{"compound": "scandium nickel silicide (Sc3Ni2Si4)", "space_group": "#62", "method": "r2SCAN", "energy of formation [eV/atom]": -0.9}
{"compound": "Ni-Ir compound Ni5Ir", "space_group": "#38", "method": "r2SCAN", "energy of formation [eV/atom]": 0.1}
{"compound": "thallium uranium telluride (Tl5UTe4)", "space_group": "#12", "method": "r²SCAN+rVV10", "energy of formation [eV/atom]": -0.5}
{"compound": "K2MnNb6Cl18", "space_group": "R-3", "method": "r²SCAN+U", "energy of formation [eV/atom]": -1.7}
{"compound": "CsCuB2F8", "space_group": "#148", "method": "r2SCAN", "energy of formation [eV/atom]": -2.8}
{"compound": "C9H11MnN9O2", "space_group": "#15", "method": "r²SCAN+rVV10", "energy of formation [eV/atom]": 0.0}
{"compound": "europium uranium sulfide (Eu3US6)", "space_group": "#148", "method": "r²SCAN+rVV10", "energy of formation [eV/atom]": -2.1}
{"compound": "Ti2Rh5Al", "space_group": "Pbam", "method": "r2SCAN", "energy of formation [eV/atom]": -0.9}
{"compound": "sodium silver bromide (Na3Ag5Br8)", "space_group": "#166", "method": "r²SCAN+rVV10", "energy of formation [eV/atom]": -0.9}
{"compound": "Rh2AuBe3", "space_group": "P4/mmm", "method": "r2SCAN", "energy of formation [eV/atom]": -0.6}
{"compound": "barium uranium zirconium oxide (Ba3UZr2O9)", "space_group": "#164", "method": "r²SCAN+U", "energy of formation [eV/atom]": -3.6}
{"compound": "ZnAl2S4", "space_group": "P-42m", "method": "r2SCAN", "energy of formation [eV/atom]": -1.2}
{"compound": "NaMnZrS3", "space_group": "Cmcm", "method": "r2SCAN", "energy of formation [eV/atom]": -1.5}
{"compound": "sodium strontium aluminum phosphide (Na3Sr3AlP4)", "space_group": "#186", "method": "r²SCAN+rVV10", "energy of formation [eV/atom]": -1.0}
{"compound": "W3Ru3Pt2", "space_group": "Pmmm", "method": "r2SCAN", "energy of formation [eV/atom]": -0.1}
{"compound": "rubidium silver technetium oxide (RbAgTc2O8)", "space_group": "#12", "method": "r2SCAN", "energy of formation [eV/atom]": -1.5}
{"compound": "Mn-Co-Rh-Zn compound MnCoRhZn", "space_group": "#216", "method": "r2SCAN", "energy of formation [eV/atom]": -0.2}
{"compound": "zirconium iridium phosphide (Zr2Ir4P3)", "space_group": "#189", "method": "r2SCAN", "energy of formation [eV/atom]": -1.1}
{"compound": "barium hafnium vanadium oxide (Ba3HfV2O9)", "space_group": "#5", "method": "r²SCAN+U", "energy of formation [eV/atom]": -3.2}
{"compound": "Rb3Cs2IO6", "space_group": "#12", "method": "r2SCAN", "energy of formation [eV/atom]": -1.3}
{"compound": "Cu-Au-Zn compound CuAu6Zn3", "space_group": "#11", "method": "r2SCAN", "energy of formation [eV/atom]": -0.2}
{"compound": "ScRhZn2", "space_group": "Pmmn", "method": "r2SCAN", "energy of formation [eV/atom]": -0.6}
{"compound": "Ti-V-Fe compound TiV5Fe6", "space_group": "#65", "method": "r2SCAN", "energy of formation [eV/atom]": -0.1}
{"compound": "Y-Ni-Al compound YNi2Al2", "space_group": "#139", "method": "r2SCAN", "energy of formation [eV/atom]": -0.6}
{"compound": "Sr2Au4InGa3", "space_group": "P-4m2", "method": "r2SCAN", "energy of formation [eV/atom]": -0.6}
{"compound": "TlICl2", "space_group": "#194", "method": "r²SCAN+rVV10", "energy of formation [eV/atom]": -0.7}
{"compound": "LaAlBi2", "space_group": "P6/mmm", "method": "r²SCAN+rVV10", "energy of formation [eV/atom]": -0.6}
{"compound": "mercury manganese gallium selenide (HgMnGa4Se8)", "space_group": "#5", "method": "r²SCAN+rVV10", "energy of formation [eV/atom]": -0.7}
{"compound": "sodium plutonium bromide (Na2PuBr6)", "space_group": "#58", "method": "r²SCAN+U", "energy of formation [eV/atom]": -1.7}
{"compound": "calcium yttrium selenide (Ca5YSe6)", "space_group": "#12", "method": "r²SCAN+rVV10", "energy of formation [eV/atom]": -2.3}
{"compound": "NaGdCr2O8", "space_group": "I-4m2", "method": "r2SCAN", "energy of formation [eV/atom]": -2.4}
{"compound": "TiIrS4", "space_group": "P2/m", "method": "r²SCAN+rVV10", "energy of formation [eV/atom]": -0.9}